Simulation summary

tetragonal rutile SnO₂, Sn-site Cr, charge +1, spin 1/2, about D2h symmetry, nucleus: Sn with 6 O at 2.05 to 2.15 Å, 3.69 Å from the atom with the most spin, mean of 4 alike | r2SCAN on HSE06 geometries (remark: the ground state is unsure; the isotropic part lacks core polarization) | isotropic ¹¹⁹Sn hyperfine coupling a -55.0 MHz | axial ¹¹⁹Sn hyperfine coupling b (A∥ = a + 2b) -1.63 MHz